{"compound": "Ca1 Ge2 Mn1 Ru1", "space_group": "I-4m2", "system": "Zr_Ca center, sublattice concentration 1/5", "method": "GGA-PBEsol", "density of states within about 0.4 eV of the Fermi energy [states/eV per atom]": 0.509, "spin polarization around the Fermi energy [%]": -5.20, "total magnetization of the cell [μB]": 13.07, "maximum local spin moment [μB]": 2.780}